DFT results

At the DFT-PBEsol level, Ni6CoGe (P-6m2) (middle pair) shows a DOS near EF (about ±0.4 eV) of 1.183 states/eV per atom, an electron spin polarization in an energy window around EF of -46.94 %, a net spin magnetisation per cell of 7.865 μ_B, a largest local magnetic moment (spin contribution) of 1.817 μ_B and an energy of the pair relative to the two isolated defects of 0.017 eV.
At the DFT (r2SCAN) level, the (001) surface of VTi (P4/nmm) (6.4 Å film) shows an electron work function of 3.34 eV.
According to hybrid DFT (HSE06), Li substituting for Ga (14-fold site) in ScCoGa3 (Pm-3m) (1 in 18) has a DOS near EF (about ±0.4 eV) of 0.320 states/eV per atom.
At the DFT (r2SCAN) level, the (100) surface of Ni2CoMo (I4/mmm) (8.7 Å film) shows an average nearest-neighbor distance ⟨dNN⟩ of 2.420 Å, a slab thickness d between the centres of the outermost atoms of 6.872 Å and a shortest interatomic distance d_min of 2.353 Å.
According to hybrid DFT (HSE06), a neutral native cesium interstitial (Cs_{i}) in CrMgCs2H6 (P-3m1) (30-atom cell) has a calculated energy gap between occupied and unoccupied states of 0.000 eV, a net spin magnetisation per cell of 5 μ_B and a largest local magnetic moment (spin contribution) of 1.870 μ_B.
At the optPBE-vdW level, the (010) surface of TiCoNi2Al2 (Cmmm) (6.2 Å film) shows an electron work function of 5.06 eV.
According to hybrid DFT (HSE06), the (110) surface of Al4NiSc (P2_1/m) (11.4 Å film) has a calculated band gap of 0.00 eV.
According to DFT (r2SCAN), the (101) surface of Pt2Rh4Sc2B (I4/mmm) (18.4 Å film) has an electron work function of 4.85 eV.
According to MACE-MPA-0 (machine-learned potential), a neutral indium antisite on the copper site (In_{Cu}) (site 2 of 2) in InCu4Mn (P6_3mc) (36-atom cell, from the pure elements) has a formation energy E_f of 0.87 eV.
According to DFT-PBEsol, a neutral P-on-Ga antisite (next to 2 As and 2 P) in Ga3Al4P2As5 (I-4m2) (28-atom cell, from the pure elements) has a formation energy E_f of 2.31 eV.
At the BEEF-vdW level, BiY4Mg3 (R-3m) (remark: doubtful: it includes the strain energy of another functional's geometry) shows a formation energy from the elements of -0.24 eV per atom.
According to PET-OMat-S (machine-learned potential), a neutral native silicon interstitial (Si_{i}) in CoHfSi (Pnma) (24-atom cell, from the pure elements) has a formation energy E_f of 3.06 eV.
At the r2SCAN+SOC level, ordered ZrSi0.25Ge1.75 (Cm) shows a cell volume per atom of 18.1 Å³ per atom.
According to DFT (LDA), the (010) surface of Cu2GeS2Se (Imm2) (22.4 Å film) has a DOS near EF (about ±0.2 eV) of 0.045 states/eV per atom.
At the hybrid DFT (HSE06) level, Al2SnO5 (Cmcm) shows a lattice constant a of 3.631 Å, a lattice parameter b of 9.554 Å and a cell parameter along the c axis of 10.06 Å.
At the MS-B86bl level, CrNbTe5 (P2_1/m) (remark: doubtful: it includes the strain energy of another functional's geometry) shows a formation energy from the elements of -0.34 eV per atom.
At the DFT-PBEsol level, the (11-20) surface of Cu3Ni2Pt (P-6m2) (5.2 Å film) shows a DOS near EF (about ±0.2 eV) of 1.055 states/eV per atom, an electron spin polarization in an energy window around EF of -60.47 % and a largest local magnetic moment (spin contribution) of 0.558 μ_B.
At the r2SCAN+rVV10 level, the (110) surface of NaLi2Sb (Fm-3m) (16.7 Å film) shows an E_vac − E_CBM of 2.67 eV.
At the hybrid DFT (HSE06) level, a neutral native zirconium interstitial (Zr_{i}) in Zr2HfAl4C6 (R-3m) (52-atom cell) shows a DOS near EF (about ±0.4 eV) of 0.054 states/eV per atom.
At the hybrid DFT (HSE06) level, a 2D sheet of InSn2SbSe5 (Cmc2_1) (2 layers) shows a calculated min. direct gap of 1.423 eV.
According to DFT (LDA), a hafnium dopant on a titanium site (Hf_{Ti}) (3-fold site) in AlTi4C3 (P6_3/mmc) (12.5% Hf) has a DOS near EF (about ±0.4 eV) of 0.288 states/eV per atom.
At the DFT-PBEsol level, Au substituting for Mg (site 5 of 7) in Mg14ZrAl (Amm2) (1 in 28) shows a DOS near EF (about ±0.4 eV) of 0.455 states/eV per atom.
At the rev-vdW-DF2 level, a (001) film of TaNb11 (about 15 Å thick, with W for the outermost Nb) shows an electron work function of 4.24 eV.
At the DFT-PBEsol level, Cu substituting for Au in Ta2AuAl (Immm) (1 in 9) shows a DOS near EF (about ±0.4 eV) of 0.594 states/eV per atom.
According to hybrid DFT (HSE06), the (10-10) surface of CdZn2Se3 (P31m) (6.1 Å film) has a γ_surf of 0.32 J/m^2.
According to hybrid DFT (HSE06), ScKO2 (P6_3/mmc) has a formation energy from the elements of -2.88 eV per atom.
According to DFT-PBEsol, the (110) surface of Cu5NiPt4 (C2/m) (10.9 Å film) has an average nearest-neighbor distance ⟨dNN⟩ of 2.535 Å, a slab thickness d between the centres of the outermost atoms of 9.878 Å and a shortest interatomic distance d_min of 2.501 Å.
According to OFR2, a neutral Ru-on-Ti antisite (8-fold site) in Ti3TaRu2 (P4/mmm) (24-atom cell) has a DOS near EF (about ±0.4 eV) of 0.873 states/eV per atom.
At the DFT-PBEsol level, Fe substituting for Pt (site 3 of 3) in PuPt5 (Cm) (1 in 30) shows a substitutional energy of 0.01 eV.
According to DFT (r2SCAN), the (101) surface of ordered Hf2Ge0.5Si0.5 (P4/mcc) (10.2 Å film) has a DOS near EF (about ±0.2 eV) of 0.549 states/eV per atom.
According to DFT-PBEsol, the (100) surface of ZnHg2Cd2Te5 (I-4m2) (4.5 Å film) has a VBM depth below vacuum of 5.10 eV.
At the DFT (r2SCAN) level, a neutral tellurium vacancy (V_{Te}) (site 3 of 3) in CdPb5Se3Te3 (Pmm2) (24-atom cell, from the pure elements) shows a formation energy E_f of 2.38 eV.